Calculations on hexagonal Hf3RhAu2Al3 [P-62m] with DFT-r2SCAN yield a C11 of 242 GPa, a C12 of 105 GPa, a C13 of 127 GPa, a C33 of 233 GPa and a C44 of 102 GPa.
Calculations on TmTl [Pm-3m] with DFT-r2SCAN yield a Bader partial charge averaged over Tm sites of 1.40 e and a Bader partial charge averaged over Tl sites of -1.40 e.
Calculations on orthorhombic Sr4Pd5As5 [Cmcm] with DFT-r2SCAN yield an average volume per atom of 22.1 Å^3/atom.
With r²SCAN shifted to the HSE06 gap, we obtain for monoclinic Na2LaSmS4 [P2/m] (remark: 4f levels left out) a direct optical absorption onset E_onset at 1 μm⁻¹ of 3.70 eV, a calculated absorption threshold measured from the band-gap energy of 0.48 eV, a direct optical absorption onset E_onset at 10 μm⁻¹ of 3.82 eV, an α_dir(589 nm) of 0.00 per μm and an ideal solar conversion efficiency of a 0.5 micron thick PV cell without phonon-assisted absorption of 0.6 %.